Simulation summary

Calculations on the (010) surface of Ca2CdSb2 (Pnma) (4.6 Å film) with hybrid DFT (HSE06) yield a calculated smallest direct gap of 1.318 eV.

Calculations on an Al dopant on a Zn site (Al_Zn) (site 2 of 6) in MgZn6O7 (R3m) (x_Al = 4.17%) with DFT (r2SCAN) yield a lattice constant a of 3.222 Å, a lattice constant c of 55.10 Å, a mean distance from the doped site to its 4 nearest neighbours of 1.799 Å and a change in volume per atom of -0.049 %.

With TM, we obtain for TiVMoCo (F-43m) a density of states within about 0.2 eV of the Fermi level of 0.654 states/eV per atom.

With HISS+SOC, we obtain for Sc4CBi2 (I4/mmm) a calculated band gap of 0.0 eV.